{"formula": "Ag2MnS4Sb", "sg": "Pmn21", "xc": "DFT-r2SCAN", "plasma energy ħω_p [eV]": 0.39, "root-mean-square Fermi velocity [×10⁵ m/s]": 1.67, "product of resistivity and mean free path [×10⁻¹⁶ Ω m²]": 603, "lowest Drude plasma frequency [eV]": 0.21, "maximum plasma energy ħω_p [eV]": 0.60, "resistivity scaling figure of merit ρλ for the best axis [×10⁻¹⁶ Ω m²]": 286}
{"formula": "Ti5Ni4Ir", "sg": "P4/mmm", "xc": "DFT-r2SCAN", "plasma energy ħω_p [eV]": 3.79, "root-mean-square Fermi velocity [×10⁵ m/s]": 3.17, "product of resistivity and mean free path [×10⁻¹⁶ Ω m²]": 11.4, "lowest Drude plasma frequency [eV]": 1.23, "maximum plasma energy ħω_p [eV]": 4.56, "resistivity scaling figure of merit ρλ for the best axis [×10⁻¹⁶ Ω m²]": 7.95}
{"formula": "Pa2CmO6", "sg": "P-3m1", "xc": "DFT-r2SCAN", "plasma energy ħω_p [eV]": 1.19, "root-mean-square Fermi velocity [×10⁵ m/s]": 1.55, "product of resistivity and mean free path [×10⁻¹⁶ Ω m²]": 56.5, "lowest Drude plasma frequency [eV]": 0.15, "maximum plasma energy ħω_p [eV]": 1.46, "resistivity scaling figure of merit ρλ for the best axis [×10⁻¹⁶ Ω m²]": 38.0}
{"formula": "Li2MnSbSe4", "sg": "P2/m", "xc": "DFT-r2SCAN", "plasma energy ħω_p [eV]": 2.19, "root-mean-square Fermi velocity [×10⁵ m/s]": 3.02, "product of resistivity and mean free path [×10⁻¹⁶ Ω m²]": 32.5, "lowest Drude plasma frequency [eV]": 1.73, "maximum plasma energy ħω_p [eV]": 2.51, "resistivity scaling figure of merit ρλ for the best axis [×10⁻¹⁶ Ω m²]": 25.3}
{"formula": "ordered BaMg1.5Zn0.5", "sg": "R-3m", "xc": "DFT-r2SCAN", "plasma energy ħω_p [eV]": 3.42, "root-mean-square Fermi velocity [×10⁵ m/s]": 3.57, "product of resistivity and mean free path [×10⁻¹⁶ Ω m²]": 17.0, "lowest Drude plasma frequency [eV]": 3.33, "maximum plasma energy ħω_p [eV]": 3.58, "resistivity scaling figure of merit ρλ for the best axis [×10⁻¹⁶ Ω m²]": 15.0}
{"formula": "Al2Pd9Zr", "sg": "P4/mmm", "xc": "DFT-r2SCAN", "plasma energy ħω_p [eV]": 3.64, "root-mean-square Fermi velocity [×10⁵ m/s]": 3.84, "product of resistivity and mean free path [×10⁻¹⁶ Ω m²]": 16.8, "lowest Drude plasma frequency [eV]": 2.94, "maximum plasma energy ħω_p [eV]": 3.94, "resistivity scaling figure of merit ρλ for the best axis [×10⁻¹⁶ Ω m²]": 15.6}
{"formula": "Y2AgGe", "sg": "P21/m", "xc": "DFT-r2SCAN", "plasma energy ħω_p [eV]": 2.34, "root-mean-square Fermi velocity [×10⁵ m/s]": 2.97, "product of resistivity and mean free path [×10⁻¹⁶ Ω m²]": 29.6, "lowest Drude plasma frequency [eV]": 2.03, "maximum plasma energy ħω_p [eV]": 2.52, "resistivity scaling figure of merit ρλ for the best axis [×10⁻¹⁶ Ω m²]": 24.2}
{"formula": "InLa4Pt2", "sg": "Pbam", "xc": "DFT-r2SCAN", "plasma energy ħω_p [eV]": 2.37, "root-mean-square Fermi velocity [×10⁵ m/s]": 3.08, "product of resistivity and mean free path [×10⁻¹⁶ Ω m²]": 29.1, "lowest Drude plasma frequency [eV]": 1.99, "maximum plasma energy ħω_p [eV]": 2.92, "resistivity scaling figure of merit ρλ for the best axis [×10⁻¹⁶ Ω m²]": 20.0}
{"formula": "CaPd4Si3", "sg": "P4/mmm", "xc": "DFT-r2SCAN", "plasma energy ħω_p [eV]": 4.94, "root-mean-square Fermi velocity [×10⁵ m/s]": 5.52, "product of resistivity and mean free path [×10⁻¹⁶ Ω m²]": 11.7, "lowest Drude plasma frequency [eV]": 3.79, "maximum plasma energy ħω_p [eV]": 5.42, "resistivity scaling figure of merit ρλ for the best axis [×10⁻¹⁶ Ω m²]": 9.63}
{"formula": "AgAu5Zn2", "sg": "Pbam", "xc": "DFT-r2SCAN", "plasma energy ħω_p [eV]": 6.94, "root-mean-square Fermi velocity [×10⁵ m/s]": 10.3, "product of resistivity and mean free path [×10⁻¹⁶ Ω m²]": 11.0, "lowest Drude plasma frequency [eV]": 6.81, "maximum plasma energy ħω_p [eV]": 7.17, "resistivity scaling figure of merit ρλ for the best axis [×10⁻¹⁶ Ω m²]": 10.5}
{"formula": "Li2CeFeH8", "sg": "P2/m", "xc": "DFT-r2SCAN", "plasma energy ħω_p [eV]": 0.49, "root-mean-square Fermi velocity [×10⁵ m/s]": 0.75, "product of resistivity and mean free path [×10⁻¹⁶ Ω m²]": 221, "lowest Drude plasma frequency [eV]": 0.24, "maximum plasma energy ħω_p [eV]": 0.62, "resistivity scaling figure of merit ρλ for the best axis [×10⁻¹⁶ Ω m²]": 142}
{"formula": "MoCr3Rh4", "sg": "I4/mmm", "xc": "DFT-r2SCAN", "plasma energy ħω_p [eV]": 4.32, "root-mean-square Fermi velocity [×10⁵ m/s]": 3.41, "product of resistivity and mean free path [×10⁻¹⁶ Ω m²]": 10.2, "lowest Drude plasma frequency [eV]": 3.64, "maximum plasma energy ħω_p [eV]": 4.63, "resistivity scaling figure of merit ρλ for the best axis [×10⁻¹⁶ Ω m²]": 8.81}